Calculated properties

Ti (P63/mmc), dissolved Be
functional: PBEsol on r2SCAN geometries
remark: the same calculation in r2SCAN missed its lab check on differences between solutes
equilibrium activation energy for diffusion by the vacancy mechanism, relative to its most stable site: 3.19 eV